Calculated properties

[WC] F1 La1 S1 (space group #187), Cl substituting for F, 1/18 substitution (remark: doubtful: it includes the strain energy of another functional's geometry): substitution energy = 3.9 eV
[HSE06] Ge1 Mn1 Ta1 (space group #189), Zr substituting for Ta, 1/9 substitution (remark: doubtful: it includes the strain energy of another functional's geometry): substitution energy = -1.5 eV
[r²SCAN] ordered PbS₀.₅Se₀.₅ (space group #6), P substituting for S (site 1 of 3), 1/12 substitution (remark: doubtful): substitution energy = 1.7 eV
[HSE06] RbF2 (space group I4/mmm), Sr substituting for Rb, 1 in 8 (remark: doubtful: it includes the strain energy of another functional's geometry): substitution energy = -6.4 eV
[rVV10] Bi1 Ge2 In1 Te5 (space group #156), Pb substituting for In, 1/4 substitution: substitution energy = -0.1 eV
[PBEsol] ordered ZnSn₀.₅Si₀.₅N₂ (space group #82), Fe substituting for Sn, 1/5 substitution: substitution energy = 1.5 eV
[optPBE-vdW] L12 MnNi3 (space group Pm-3m), V substituting for Mn, 1 in 8 (remark: doubtful: it includes the strain energy of another functional's geometry): substitution energy = -0.6 eV
[HSE06] Cd3Hg3S4Te2 (space group P3m1), Bi substituting for Te (site 1 of 2), 1 in 6 (remark: doubtful: it includes the strain energy of another functional's geometry): substitution energy = 1.4 eV
[r²SCAN] ordered In₀.₅Al₀.₅Sb (space group #160), Pb substituting for Al, 1/7 substitution: substitution energy = 1.0 eV
[r²SCAN] Cr3Si-type Mo₃Sn, Y substituting for Mo, 1/24 substitution: substitution energy = 0.5 eV
[r²SCAN] Ir3 V1 (space group #221), Au substituting for vanadium, 1/8 substitution: substitution energy = 3.6 eV
[HSE06] CaTi2O4-type MgAl₂O₄, Re substituting for Mg, 1/6 substitution (remark: doubtful: it includes the strain energy of another functional's geometry): substitution energy = 8.8 eV
[PET-OMAD-S (machine-learned potential)] Sb3 Ti2 Zn1 (space group #115), Cd substituting for Zn, 1/4 substitution: substitution energy = 0.6 eV
[SCAN+rVV10] tetradymite-type Bi₂Te₂Se (space group #166), Br substituting for Te, 1/14 substitution (remark: doubtful: it includes the strain energy of another functional's geometry): substitution energy = -0.4 eV
[HSE06] N2 Se1 Zr2 (space group #194), Ge substituting for N, 1/16 substitution (remark: doubtful: it includes the strain energy of another functional's geometry): substitution energy = 6.8 eV
[r2SCAN+SOC] Cu3Au-type TiPt₃, Zr substituting for Ti, 1/8 substitution (remark: doubtful: it includes the strain energy of another functional's geometry): substitution energy = -0.6 eV
[MACE-MPA-0 (machine-learned potential)] Co2 Cu1 Te4 (space group #141), Sb substituting for Te, 1/16 substitution: substitution energy = 0.4 eV
[SCAN+rVV10] As4 Cd2 Ge1 (space group #62), Hf substituting for Cd, 1/8 substitution (remark: doubtful: it includes the strain energy of another functional's geometry): substitution energy = 0.1 eV
[r²SCAN] Co2 Mn1 (space group #227), Fe substituting for Mn, 1/8 substitution (remark: doubtful: it includes the strain energy of another functional's geometry): substitution energy = 0.5 eV
[SevenNet-0 (machine-learned potential)] MgCd2SeTe2 (space group P1), S substituting for Se (next to 2 Cd and 2 Mg), 1 in 6: substitution energy = -0.1 eV
[r²SCAN] Ca2 Mo1 N3 (space group #2), C substituting for N (site 2 of 3), 1/18 substitution: substitution energy = 2.2 eV
[HSE06] Rh1 Ta1 Zr2 (space group #123), W substituting for Ta, 1/8 substitution (remark: doubtful: it includes the strain energy of another functional's geometry): substitution energy = 0.1 eV
[HSE06] Ba3Ga2Al3 (space group P63/mmc), Li substituting for Ga, 1 in 8: substitution energy = 1.3 eV
[PET-MAD-S 1.6 (machine-learned potential)] In4 Mg1 S8 Sn1 (space group #160), Hg substituting for In (6-fold site), 1/8 substitution: substitution energy = 1.3 eV
[SevenNet-l3i5 (machine-learned potential)] Cu1 Mg3 Sc4 (space group #123), Cd substituting for Mg (13-fold site), 1/12 substitution (remark: doubtful: it relaxed to a cell whose proportions differ from the given one's by over 8%): substitution energy = -0.5 eV
[HSE06] A15 Nb₃Au, Lu substituting for Nb, 1/24 substitution: substitution energy = -0.1 eV
[PET-MAD-S 1.6 (machine-learned potential)] ordered In₀.₁₂₅Al₀.₈₇₅As (space group #160), Zn substituting for Al (site 2 of 7), 1/21 substitution: substitution energy = 0.9 eV
[MACE-MPA-0 (machine-learned potential)] C15 LaRh₂, Ni substituting for Rh, 1/16 substitution: substitution energy = 0.3 eV
[HSE06] Ag1 Cd1 In1 Se3 (space group #8), Na substituting for Cd, 1/6 substitution: substitution energy = 0.4 eV
[LDA] S2 Se1 Zn3 (space group #156), Bi substituting for Se, 1/4 substitution (remark: doubtful: it includes the strain energy of another functional's geometry): substitution energy = 3.2 eV
[r²SCAN] 1T-HfTe₂, Ca substituting for Hf, 1/9 substitution (remark: doubtful: it includes the strain energy of another functional's geometry): substitution energy = 0.2 eV
[PBEsol] In5 Sr1 (space group #216), Cd substituting for In (6-fold site), 1/20 substitution (remark: doubtful): substitution energy = 0.0 eV